First-principles data

CaScLi2Ga2 in P-3m1, No. 164 | DFT-LDA | ΔH_f: -0.37 eV/atom
MgHg3S4 in P-43m, No. 215 | DFT (PBEsol) (remark: doubtful: two programs disagree under PBEsol) | ΔH_f: -0.48 eV/atom
SrRuSi3 in I4mm | PET-OMat-S (machine-learned potential) | ΔH_f: -0.42 eV/atom
Rb2AsPSe6 in Imm2, No. 44 | DFT (PBEsol) | ΔH_f: -0.44 eV/atom
AlIn2Ga2As5 in Cm, No. 8 | DFT (PBEsol) | ΔH_f: -0.28 eV/atom
NaAlS2 in R-3m, No. 166 | r²SCAN+D4 | ΔH_f: -1.16 eV/atom
ZnGeAs2 in R3m | DFT (r2SCAN) | ΔH_f: -0.16 eV/atom [measured: ZnGeAs2 (I-42d): formation enthalpy = -73.2 kJ/mol, or -0.19 eV/atom]
TiTaSi2 in Immm, No. 71 | RPA@r²SCAN (remark: doubtful: it includes the strain energy of another functional's geometry) | ΔH_f: -0.34 eV/atom